[DFT-PBE] Cu3Sn [Pmmn, orthorhombic], (100) slab, 6.5 Å thick film: γ_surf = 0.87 J m⁻²
[DFT (LDA)] In3GaSe3S [Pm, monoclinic], two-dimensional (2D) nanosheet, 1-layer-thick film (remark: doubtful: it includes the strain energy of another functional's geometry): heat of formation = -0.50 eV/atom
[MACE-MPA-0 (machine-learned potential)] Ag2CuSn [Pmn21, orthorhombic]: volume = 17.8 Å^3/atom
[DFT-PBE] ZrTiNbN3 [Imm2, orthorhombic]: volume = 10.9 Å^3/atom
[PET-OMAD-S+D3(BJ) (machine-learned potential)] MgZn5Al4N8 [C2]: bulk elastic modulus = 71 GPa
[DFT-PBEsol] Fe2CoNi2 [I4mm], (110) surface, 5.2 Å film: average nearest-neighbor distance = 2.425 angstrom, slab thickness d between the centres of the outermost atoms = 3.478 angstrom, closest atom–atom distance = 2.391 angstrom
[DFT-PBE] Hf2TiCN2 [I4/mmm, tetragonal]: lattice constant a = 3.158 angstrom, lattice parameter c = 13.71 angstrom, D_calc = 10.80 g/cc, average nearest-neighbor distance = 2.213 angstrom, closest atom–atom distance = 2.191 angstrom
[DFT-PBE] TaNb3C4 [Pm-3m, cubic], neutral Ta vacancy, 32-atom supercell, referenced to the pure elements: formation energy = 4.65 eV
[DFT-PBE] CaFCl [P63/mmc, hexagonal], (11-20) slab, 9.8 Å thick film: ionization potential = 6.56 eV
[DFT-PBEsol] body-centered tetragonal tin [I4/mmm, tetragonal], (110) slab, 20.1 Å thick film (remark: doubtful: it includes the strain energy of another functional's geometry): γ_surf = 0.48 J m⁻²; vs experimental value: Sn (I41/amd): mean surface energy = 0.68 J/m² (at the melting point)
[PET-OMat-S+D3(BJ) (machine-learned potential)] SrCdGeTe4 [P-42m, tetragonal]: VRH shear modulus G = 13.58 GPa, Hill-averaged Young's modulus = 34.75 GPa, elastic stiffness c11 = 38.02 GPa, elastic stiffness c12 = 19.73 GPa, elastic stiffness c13 = 17.85 GPa, elastic stiffness c33 = 50.70 GPa
[PBE+D3(BJ)] Mo2SSeTe2 [P3m1, trigonal]: lattice constant a = 3.347 angstrom, lattice parameter c = 13.04 angstrom
[DFT-PBEsol] MgCdZn2S4 [P3m1], (11-20) surface, 9.8 Å film: computed direct band gap = 2.377 eV
[DFT (LDA)] CuSnO2 [P4mm, tetragonal] (remark: doubtful: it relaxed to a cell whose proportions differ from the given one's by over 8%): heat of formation = -1.00 eV/atom
[DFT-PBEsol] Cd5HgSe5Te [P3m1, trigonal], neutral Te-on-Se antisite (site 5 of 5), periodic cell with 36 atoms: average displacement of first-nearest-neighbor atoms away from the defect site = 0.139 angstrom, maximum change in position of a host atom = 0.144 angstrom
[DFT-PBEsol] Si2CGe [P3m1, trigonal], Al substitutional on Si (4-fold site), 1-in-18 replacement (remark: doubtful): DOS within ~0.4 eV of EF = 0.252 states/eV per atom
[PBE+D3(BJ)] TaNbW2S8 [Pmm2, orthorhombic], Sb substitutional on W (site 2 of 2), 1-in-4 replacement: ΔE_sub = 4.05 eV
[LAK] L10 NiFe, Cu substitutional on Ni, doped with 25% copper: DOS within ~0.4 eV of EF = 0.494 states/eV per atom, degree of spin polarisation around EF = -51.39 %, net μ_spin per cell = 13.5 Bohr magnetons, max. atomic spin moment ms = 2.932 Bohr magnetons
[DFT-r2SCAN] BP (boron phosphide) [P63/mmc, hexagonal] (remark: doubtful: so small a gap may close between the k-points): computed band-gap energy = 0.05 eV; vs experimental value: BP (zinc blende, F-43m): band gap = 2.0 eV
[RPBE] W (tungsten): DOS(EF) = 0.409 states/eV per atom, mean magnitude of the group velocity on the Fermi surface = 8.120 10⁵ m/s
[DFT-r2SCAN] CuNi3Al4 [Im-3m] (remark: doubtful: it includes the strain energy of another functional's geometry): mixing energy relative to NiAl and CuAl in the Pm-3m structure = -24.32 meV atom⁻¹
[r²SCAN+D3(BJ)] Sb4S3Se3 [Pmn21, orthorhombic]: directional harmonic mean hole mass ⟨1/mh*⟩⁻¹ = 0.972 m_0
[PBE0@PBE] Mg2ZnO3 [P21/m]: computed max. energy gap near EF = 5.704 eV, computed energy of the lowest unoccupied state relative to the highest occupied state = 5.704 eV
[DFT-PBEsol] Ta3WC2 [P3m1, trigonal]: lattice constant a = 3.087 angstrom, lattice parameter c = 9.659 angstrom